| Compound | System | Method | Remark | Result |
|---|---|---|---|---|
| an isolated pair of neutral Co and Se atoms | lowest electronic state found, spin-unrestricted | scalar-relativistic Hartree-Fock | unlike r2SCAN's | net number of unpaired spins (0.4 Å apart) 1; net number of unpaired spins (1 Å apart) 1; net number of unpaired spins (1.3 Å apart) 3 |
| Y,F-codoped polar orthorhombic Hf0.5Zr0.5O2 (Pca2₁) with Y on 6.25% of cation sites and F on 3.12% of anion sites | zero stress, one Hf15Zr15Y2O62F2 special quasirandom structure (SQS) | r²SCAN+rVV10 | - | volume per cation site 33.89 Å³; mean polar displacement of the anions from their fluorite sites 0.285 Å |
| aqueous cleavage of the Hf-O bond of Hf(OH)3-OY(OH)2(H2O) (a cluster model of doped or mixed HfO2) by HF with H3O⁺ | microsolvated by 3 additional H2O, c(preassociated etchant) = 1 mol/L, entering ligand first adds to the metal center | PBE0-D3(BJ)/SMD//B3LYP-D4 | this method missed its lab check; the metal has fewer neighbors than in many solids, so may react far more easily than its film; the metal may hold too few waters; ωB97M-V's barriers on metals are below measured ones; forms with a further bridge, which can be much lower, were left out | Gibbs energy barrier at 25 °C (largest rise from the reactants or any minimum reached first) 37.0 kJ/mol; log10 of the Eyring rate per bond in s⁻¹ (25 °C, 1 mol/L of preassociated etchant) 6.3 |
| nitrogen-deficient layered hexagonal GaN (no buckling allowed) with Be at a cation fraction of 6.25% compensated by vacancies at 2.08% of the nitrogen positions | zero stress, one Ga45Be3N47 special quasirandom structure (SQS) | r²SCAN+rVV10 | - | mean Bader charge of Ga 1.69 e; mean Bader charge of Be 1.74 e; mean Bader charge of N -1.73 e |